Calculated properties

Within DLPNO-CCSD(T)/CBS//B3LYP-D4 plus ωB97M-V/SMD solvation with no outer waters and a literature proton hydration energy, the reaction [Hg(SO$_{4}$)(H$_{2}$O)$_{5}$] ⇌ [Hg(SO$_{4}$)(OH)(H$_{2}$O)$_{2}$]⁻ + 2 H$_{2}$O + H⁺ in aqueous solution (ligand, in any protonation state: sulfate) (remark: the same calculation in ωB97M-V/SMD missed its lab check; the method's mean absolute error on like measurements is 4.4 log units) is found to have a negative base-10 logarithm of the acid dissociation constant at 25 °C of -3.8.

Within r2SCAN-D4/SMD//B3LYP-D4 with no outer waters and a literature proton hydration energy, the acid dissociation [Au(C$_{3}$H$_{3}$O$_{4}$)(H$_{2}$O)] ⇌ [Au(C$_{3}$H$_{3}$O$_{4}$)(OH)]⁻ + H⁺ in water (ligand, in any protonation state: malonate) (remark: the same calculation in ωB97M-V/SMD missed its lab check; the method's mean absolute error on like measurements is 4.0 log units) is found to have a negative base-10 logarithm of the acid dissociation constant at 25 °C of 3.2.

Within r2SCAN-D4/SMD//B3LYP-D4 with 12 explicit outer waters, the deprotonation of [Ti(C$_{3}$H$_{3}$O$_{4}$)$_{2}$(OH)$_{2}$(H$_{2}$O)] in water to give [Ti(C$_{3}$H$_{2}$O$_{4}$)$_{2}$(OH)(H$_{2}$O)]⁻, H$_{2}$O and H⁺ (ligand, in any protonation state: malonate) (remark: the same calculation in ωB97M-V/SMD missed its lab check; the method's mean absolute error on like measurements is 2.6 log units) is found to have a negative base-10 logarithm of the acid dissociation constant at 25 °C of -2.2.

the loss of H⁺ from [Co(HSO$_{4}$)(H$_{2}$O)$_{5}$]²⁺ to form [Co(SO$_{4}$)(H$_{2}$O)$_{5}$]⁺ in aqueous solution (ligand, in any protonation state: sulfate) was studied in ωB97M-V/SMD//B3LYP-D4 with no outer waters and a literature proton hydration energy (remark: this method missed its lab check; the method's mean absolute error on like measurements is 4.1 log units), where its negative base-10 logarithm of the acid dissociation constant at 25 °C equals -11.6 and its standard reaction Gibbs energy at 25 °C equals -66.0 kJ/mol.

Within r2SCAN-D4/SMD//B3LYP-D4 with 12 explicit outer waters, the aqueous-phase conversion of [Cd(C$_{2}$H$_{5}$O$_{7}$P$_{2}$)(H$_{2}$O)$_{4}$]⁻ to [Cd(C$_{2}$H$_{4}$O$_{7}$P$_{2}$)(H$_{2}$O)$_{4}$]²⁻ with release of H⁺ (ligand, in any protonation state: 1-hydroxyethane-1,1-diphosphonate) (remark: the same calculation in ωB97M-V/SMD missed its lab check; the method's mean absolute error on like measurements is 2.6 log units) is found to have a negative base-10 logarithm of the acid dissociation constant at 25 °C of 7.3.

[Sn(C$_{5}$H$_{7}$O$_{2}$)(H$_{2}$O)$_{2}$]⁺(aq) = [Sn(C$_{5}$H$_{7}$O$_{2}$)(OH)(H$_{2}$O)](aq) + H⁺(aq) (ligand, in any protonation state: acetylacetonate) was studied in r2SCAN-D4/SMD//B3LYP-D4 with no outer waters and a literature proton hydration energy (remark: the same calculation in ωB97M-V/SMD missed its lab check; the method's mean absolute error on like measurements is 4.0 log units), where its negative base-10 logarithm of the acid dissociation constant at 25 °C equals 4.3.

[Ru(C$_{2}$H$_{3}$O$_{2}$)(H$_{2}$O)$_{5}$]⁺(aq) = [Ru(C$_{2}$H$_{3}$O$_{2}$)(OH)(H$_{2}$O)$_{4}$](aq) + H⁺(aq) (ligand, in any protonation state: acetate) was studied in ωB97M-V/SMD//B3LYP-D4 with 12 explicit outer waters plus a DLPNO-CCSD(T) correction found without them (remark: the same calculation in ωB97M-V/SMD missed its lab check; the method's mean absolute error on like measurements is 1.9 log units), where its negative base-10 logarithm of the acid dissociation constant at 25 °C equals 9.8.

the aqueous equilibrium [Pb(H3SiO4)(H2O)3]⁺ ⇌ [Pb(H3SiO4)(OH)(H2O)2] + H⁺ (ligand, in any protonation state: silicate) was studied in ωB97M-V/SMD//B3LYP-D4 with 12 explicit outer waters plus a DLPNO-CCSD(T) correction found without them (remark: the same calculation in ωB97M-V/SMD missed its lab check; the method's mean absolute error on like measurements is 1.9 log units), where its negative base-10 logarithm of the acid dissociation constant at 25 °C equals 7.4.